Computed values

[GGA-PBEsol] MgZn5S3Se3 (space group Cm): bulk modulus K = 67 GPa
[rVV10] In3GaSe3S (space group Pm): bulk modulus K = 29 GPa
[MACE-MPA-0 (machine-learned potential)] Ba-Ca-Mg-In compound BaCa2Mg2In2 (space group R-3m): bulk modulus K = 25 GPa
[PET-OMat-S (machine-learned potential)] W2Mo4RuIr (space group Pmmm): bulk modulus K = 269 GPa